cubic CsCdCl3 [Pm-3m], holes by HSE06 + SOC → thermoelectric power at 300 K and a carrier density of 1e+18 cm⁻³ 652 μV K⁻¹, thermoelectric power at 300 K and a carrier density of 1e+19 cm⁻³ 453 μV K⁻¹, thermoelectric power at 300 K and a carrier density of 1e+20 cm⁻³ 255 μV K⁻¹, thermoelectric power at 300 K and a carrier density of 1e+21 cm⁻³ 70 μV K⁻¹
Mg₄TeSe₃ [R3m, no. 160], calculated at 300 K by r²SCAN+rVV10 → phonon thermal conductivity along the a axis 13 W/(m K), b-direction phonon thermal conductivity kph 13 W/(m K), lattice part of the thermal conductivity along c 8.4 W/(m K)
LiC₅H₃O₂N₄·2H₂O [P1, no. 1] by r²SCAN+rVV10 and r²SCAN → maximum longitudinal piezoelectric stress coefficient 0.33 C/m², highest thickness coupling coefficient k_t² 4.9 %, largest thin-film piezoelectric coefficient e31,f 0.43 C/m²
MgZrNi₂Bi₂ [I4̄2d, no. 122] by r2SCAN meta-GGA → highest infrared-active longitudinal optical mode frequency 242 cm-1
LiSbO3 [Pnna], electrons by HSE06 + SOC → thermoelectric power at 600 K and a carrier density of 1e+18 cm⁻³ -476 μV K⁻¹, thermoelectric power at 600 K and a carrier density of 1e+19 cm⁻³ -281 μV K⁻¹, thermoelectric power at 600 K and a carrier density of 1e+20 cm⁻³ -112 μV K⁻¹
La3MnGa5O14 [P321], at 300 K by r²SCAN+U → 50% thermal conductivity accumulation frequency 63 cm-1, 90% thermal conductivity accumulation frequency 282 cm-1
K2NiF4-type Ba₂ZrS₄, conduction-band electrons by HSE06 + SOC → thermoelectric power at 600 K and a carrier density of 1e+18 cm⁻³ -510 μV K⁻¹, thermoelectric power at 600 K and a carrier density of 1e+19 cm⁻³ -312 μV K⁻¹, thermoelectric power at 600 K and a carrier density of 1e+20 cm⁻³ -119 μV K⁻¹
ZnH₂C₄O₄ [C2/c, no. 15], conduction-band electrons by HSE06 + SOC → thermoelectric power at 300 K and a carrier density of 1e+18 cm⁻³ -708 μV K⁻¹, thermoelectric power at 300 K and a carrier density of 1e+19 cm⁻³ -510 μV K⁻¹, thermoelectric power at 300 K and a carrier density of 1e+20 cm⁻³ -312 μV K⁻¹, thermoelectric power at 300 K and a carrier density of 1e+21 cm⁻³ -117 μV K⁻¹